Computed values

Within DFT (r2SCAN), Pt_C in diamond (carbon) (charge +1, 1 unpaired electron) (remark: rough, as its electronic state depends on the k-points) is found to have a nearest-neighbor Pt–C distance (4 C atoms) of 1.86 Å.

Pt_Si in 4H-silicon carbide (4H polytype, hexagonal (h) Si site, charge -1, 3 unpaired electrons) was studied in DFT (r2SCAN), where its nearest-neighbor Pt–C distance (3 C atoms) equals 2.08 Å, its Pt–C bond-stretching force constant (3 nearest C neighbours) equals 8.5 eV/Å², its separation between platinum and its 4th closest neighboring carbon atom equals 2.10 Å and its bond-stretching force constant k between Pt and its 4th closest C atom equals 8.2 eV/Å².